Q: What does LDA give for P substituting for O (next to 1 Hf and 2 Ti) in Hf3Ti3N4O6 [Amm2] (1 in 18)?
A: The net spin moment of the cell is 1 μB and the largest spin moment on one atom is 0.229 μB.

Task: estimate the RPBE result for Zn substituting for Au in RbAu [Pm-3m] (1 in 16) (remark: doubtful).
Answer: net spin moment of the cell 0.171 μB and largest spin moment on one atom 0.037 μB

Task: estimate the r²SCAN+rVV10 result for a neutral F vacancy in ZnF2 [Pbcn] (24-atom cell).
Answer: net spin moment of the cell 0.969 μB and largest spin moment on one atom 0.057 μB

Q: What does PBEsol give for a neutral vacant cesium site (VCs) in rock-salt CsBr (supercell size: 32 atoms)?
A: The net spin moment of the cell is 0.977 μB and the largest spin moment on one atom is 0.091 μB.

Task: estimate the PBE+D3 result for N substituting for O (site 3 of 3) in α-CdSO4 [Pmn21] (1 in 16).
Answer: net spin moment of the cell 1 μB and largest spin moment on one atom 0.525 μB

Task: estimate the PBE result for an arsenic-for-sulfur substitution (AsS) (next to 1 Ca and 3 Cd) in CdHgCa$_2$S$_4$ [P3m1] (substitution level 1/16).
Answer: net spin moment of the cell 1 μB and largest spin moment on one atom 0.385 μB

Q: What does r2SCAN give for Bi substituting for Te (site 2 of 2) in Pb4SnSe3Te2 [Cm] (1 in 6) (remark: doubtful: the moment doesn't fit the electron count, so bands are partly filled on this k-mesh)?
A: The net spin moment of the cell is 0.777 μB and the largest spin moment on one atom is 0.132 μB.

Task: estimate the PBEsol result for a phosphorus-for-oxygen substitution (P$_{O}$) (2-fold site) in VO$_2$ [Pnma] (substitution level 1/16) (remark: doubtful: the moment doesn't fit the electron count, so bands are partly filled on this k-mesh).
Answer: net spin moment of the cell 6.79 μB and largest spin moment on one atom 0.723 μB

Q: What does PBEsol give for a phosphorus-for-carbon substitution (PC) (next to 1 Si and 3 Ti) in TiSiC$_2$ [P3m1] (-1.5% biaxial strain in the (0001) plane (indexed on the ordered cell), 1 in 16) (remark: doubtful: the moment doesn't fit the electron count, so bands are partly filled on this k-mesh)?
A: The net spin moment of the cell is 0.787 μB and the largest spin moment on one atom is 0.092 μB.

Task: estimate the r2SCAN result for a neutral aluminum interstitial (Al$_{i}$) in Pb$_4$Al$_2$TaNbO$_{12}$ [I4/mmm] (supercell size: 40 atoms) (remark: doubtful).
Answer: net spin moment of the cell 0.111 μB and largest spin moment on one atom 0.020 μB

Task: estimate the PBE result for a neutral As vacancy (next to 4 Al) in In2Al3As5 [Cm] (30-atom cell) (remark: doubtful: the moment doesn't fit the electron count, so bands are partly filled on this k-mesh).
Answer: net spin moment of the cell 0.547 μB and largest spin moment on one atom 0.062 μB

Task: estimate the r2SCAN result for a silicon-for-gallium substitution (SiGa) (next to 3 As and 1 Sb) in In$_2$GaSbAs$_2$ [P3m1] (substitution level 1/6) (remark: doubtful: the moment doesn't fit the electron count, so bands are partly filled on this k-mesh).
Answer: net spin moment of the cell 0.556 μB and largest spin moment on one atom 0.045 μB

Task: estimate the PBE result for Hg substituting for Ga (site 2 of 5) in Ga5Al3N8 [P3m1] (1 in 15) (remark: doubtful: the moment doesn't fit the electron count, so bands are partly filled on this k-mesh).
Answer: net spin moment of the cell 0.750 μB and largest spin moment on one atom 0.161 μB

Task: estimate the SCAN result for an indium-for-strontium substitution (InSr) in strontiofluorite (SrF$_2$) (substitution level 1/8).
Answer: net spin moment of the cell 1 μB and largest spin moment on one atom 0.487 μB

Task: estimate the PBE+D3(BJ) result for a neutral tellurium-on-antimony antisite (TeSb) in a sheet of BiSbTe$_3$ (supercell size: 20 atoms) (remark: doubtful).
Answer: net spin moment of the cell 0.333 μB and largest spin moment on one atom 0.117 μB

Task: estimate the PBE+D3(BJ) result for a neutral vacant titanium site (VTi) in TiSn$_2$S$_6$ [P$\bar{3}$m1] (supercell size: 36 atoms) (remark: doubtful: the moment doesn't fit the electron count, so bands are partly filled on this k-mesh).
Answer: net spin moment of the cell 0.638 μB and largest spin moment on one atom 0.089 μB

Q: What does r2SCAN give for a neutral Si vacancy in ZrGe3Si2N8 [R-3m] (28-atom cell) (remark: doubtful: the moment doesn't fit the electron count, so bands are partly filled on this k-mesh)?
A: The net spin moment of the cell is 3.288 μB and the largest spin moment on one atom is 0.626 μB.

Task: estimate the WC result for a neutral Na vacancy (site 1 of 3) in KNa5S6 [Amm2] (36-atom cell) (remark: doubtful).
Answer: net spin moment of the cell 0.002 μB and largest spin moment on one atom 0.001 μB

Task: estimate the PBEsol result for a zinc-for-aluminum substitution (ZnAl) in FeIrAl$_2$ [Fm$\bar{3}$m] (12.5% Zn doping).
Answer: net spin moment of the cell 2.584 μB and largest spin moment on one atom 0.655 μB

Task: estimate the PBE+D3 result for a neutral vacant nitrogen site (VN) (next to 3 Al and 1 In) in In$_2$GaAl$_3$N$_6$ [Cm] (supercell size: 36 atoms) (remark: doubtful).
Answer: net spin moment of the cell 0.240 μB and largest spin moment on one atom 0.016 μB

Q: What does PBE give for a neutral vacant fluorine site (VF) in cubic AlF$_3$ (supercell size: 32 atoms)?
A: The net spin moment of the cell is 1 μB and the largest spin moment on one atom is 0.040 μB.

Q: What does LAK give for Pb substituting for Na (11-fold site) in hexagonal Na3Sb [P63/mmc] (1 in 18)?
A: The net spin moment of the cell is 1 μB and the largest spin moment on one atom is 0.205 μB.

Q: What does PBEsol give for P substituting for O in TeO2 [P43212] (1 in 16)?
A: The net spin moment of the cell is 1 μB and the largest spin moment on one atom is 0.258 μB.

Q: What does LDA give for a hafnium-for-scandium substitution (HfSc) in thortveitite (Sc$_2$Si$_2$O$_7$) (substitution level 1/6) (remark: doubtful)?
A: The net spin moment of the cell is 0.407 μB and the largest spin moment on one atom is 0.050 μB.

Task: estimate the PBE result for a gallium-for-carbon substitution (GaC) in Na$_2$PdC$_2$ [P$\bar{3}$m1] (-2% biaxial strain in the (0001) plane (indexed on the ordered cell), 1 in 12).
Answer: net spin moment of the cell 1 μB and largest spin moment on one atom 0.471 μB

Q: What does PBE give for a bromine-for-selenium substitution (BrSe) in 2H-WSe$_2$ (doped with 6.25% bromine and biaxially strained by +1% in the (0001) plane) (remark: doubtful)?
A: The net spin moment of the cell is 0.112 μB and the largest spin moment on one atom is 0.036 μB.

Q: What does vdW-DF give for an indium-for-molybdenum substitution (InMo) (site 3 of 4) in ordered MoS$_{1.25}$Se$_{0.75}$ [P3m1] (substitution level 1/12) (remark: doubtful)?
A: The net spin moment of the cell is 0.276 μB and the largest spin moment on one atom is 0.089 μB.

Q: What does PBE give for a manganese-for-lithium substitution (MnLi) (site 1 of 2) in Li$_2$TaNbO$_6$ [R3] (substitution level 1/8) (remark: doubtful: the moment doesn't fit the electron count, so bands are partly filled on this k-mesh)?
A: The net spin moment of the cell is 5.254 μB and the largest spin moment on one atom is 4.670 μB.

Task: estimate the PBE+D3(BJ) result for a sulfur-for-nitrogen substitution (SN) (site 3 of 4) in α-Si$_3$N$_4$ [P31c] (substitution level 1/16).
Answer: net spin moment of the cell 1 μB and largest spin moment on one atom 0.573 μB

Task: estimate the PBEsol result for Ga substituting for Ge in Ge3Si3N8 [P-6] (1 in 6) (remark: doubtful: the moment doesn't fit the electron count, so bands are partly filled on this k-mesh).
Answer: net spin moment of the cell 0.536 μB and largest spin moment on one atom 0.132 μB

Task: estimate the LDA result for a neutral vacant tungsten site (VW) in WMoSSe$_3$ [P3m1] (supercell size: 24 atoms) (remark: doubtful: the moment doesn't fit the electron count, so bands are partly filled on this k-mesh).
Answer: net spin moment of the cell 0.688 μB and largest spin moment on one atom 0.072 μB

Q: What does PBEsol give for a ruthenium-for-titanium substitution (RuTi) (site 2 of 2) in BaSr$_2$Ti$_3$O$_9$ [P$\bar{3}$m1] (substitution level 1/6) (remark: doubtful)?
A: The net spin moment of the cell is 0.500 μB and the largest spin moment on one atom is 0.248 μB.